First-principles data

DFT-r2SCAN run on Mn2Pd3 [Cmmm] finished: maximum local magnetic moment = 4.14 μB, magnetic polarization J = 0.00 T, magnitude of the spin polarisation of the Fermi-level density of states = 0.00 %, energy by which FM order is favored over the best competing order = -140 meV per magnetic atom; vs experimental value: Mn2Pd3 (phase not stated): ordered moment 4.1 μB (for Mn, neutron diffraction)
r²SCAN+U+rVV10 run on VReOF5·4H2O [P21] finished: maximum local magnetic moment = 1.60 μB, magnetic polarization J = 0.00 T, energy by which FM order is favored over the best competing order = -1 meV per magnetic atom
r²SCAN+U run on MnAl2O4 spinel [Fd-3m] finished: maximum local magnetic moment = 4.01 μB, magnetic polarization J = 0.00 T, energy by which FM order is favored over the best competing order = -28 meV per magnetic atom; vs experimental value: ordered moment 3.3 μB (spinel, for Mn, neutron diffraction)
r²SCAN+U run on CuFeO6Pb2Sr2 [Pnc2] finished: maximum local magnetic moment = 3.86 μB, magnetic polarization J = 0.00 T, energy by which FM order is favored over the best competing order = -215 meV per magnetic atom
r²SCAN+U run on Ni2O7V2 [P21/c] (remark: the magnetic order is undecided) finished: maximum local magnetic moment = 1.69 μB, magnetic polarization J = 0.00 T, energy by which FM order is favored over the best competing order = -3 meV per magnetic atom
r²SCAN+rVV10 run on Gd2SCl4 [C2/c] (remark: the magnetic order is undecided) finished: maximum local magnetic moment = 6.97 μB, magnetic polarization J = 0.00 T, energy by which FM order is favored over the best competing order = -1 meV per magnetic atom
DFT-r2SCAN run on Nb2MnCo3 [P63/mmc] finished: maximum local magnetic moment = 2.79 μB, magnetic polarization J = 0.00 T, magnitude of the spin polarisation of the Fermi-level density of states = 0.00 %, energy by which FM order is favored over the best competing order = -31 meV per magnetic atom
DFT-r2SCAN run on AlCo5 [P-62m] finished: maximum local magnetic moment = 1.85 μB, magnetic polarization J = 1.48 T, magnitude of the spin polarisation of the Fermi-level density of states = 47 %, energy by which FM order is favored over the best competing order = 103 meV per magnetic atom
revTPSS run on GeNbY [P4/nmm] (remark: the magnetic order is undecided) finished: maximum local magnetic moment = 0.18 μB, magnetic polarization J = 0.10 T, magnitude of the spin polarisation of the Fermi-level density of states = 11 %, energy by which FM order is favored over the best competing order = 4 meV per magnetic atom
DFT-r2SCAN run on Mn5Fe [Cmmm] finished: maximum local magnetic moment = 3.53 μB, magnetic polarization J = 0.00 T, magnitude of the spin polarisation of the Fermi-level density of states = 0.00 %, energy by which FM order is favored over the best competing order = -181 meV per magnetic atom
DFT-r2SCAN run on Al3CoY3 [Cmcm] finished: maximum local magnetic moment = 1.58 μB, magnetic polarization J = 0.00 T, magnitude of the spin polarisation of the Fermi-level density of states = 0.00 %, energy by which FM order is favored over the best competing order = -4 meV per magnetic atom
DFT-r2SCAN run on hollandite KO8V4 finished: maximum local magnetic moment = 0.99 μB, magnetic polarization J = 0.41 T, magnitude of the spin polarisation of the Fermi-level density of states = 100 %, energy by which FM order is favored over the best competing order = 16 meV per magnetic atom